First-principles data

Sc2Cl3 (P6322, #182) by HSE06 → theoretical E_g 0.0 eV
Sc4FeCoSi4 (Cm, #8) by r2SCAN → enthalpy of formation -0.8 eV/atom